DFT results

A Zr atom (bonded to 1 H at 2.01 Å and 7 O at 2.08 to 2.48 Å; bonded to the added H; 4.9 Å into the amorphous ZrO2 from the interface) at interstitial H (charge -1; 5.2 Å into the amorphous ZrO2 from the interface) in a stack of non-crystalline ZrO₂ layer over a non-crystalline Al₂O₃ underlayer was studied in HSE06 (remark: one small model of the interface; includes a wider rearrangement of the stack), where its ground-state IAO charge of Zr equals 1.45 e.

Within HSE06, a Zr atom (bonded to 6 O at 2.01 to 2.47 Å; 4.5 Å from the defect's centre; 6.1 Å into the amorphous Hf0.5Zr0.5O2 from the interface) at interstitial H (charge -1; 3.0 Å into the amorphous Hf0.5Zr0.5O2 from the interface) in a stack of non-crystalline Hf₀.₅Zr₀.₅O₂ layer over a non-crystalline SiO₂ underlayer (remark: one small model of the interface) is found to have a ground-state IAO charge of Zr of 1.62 e.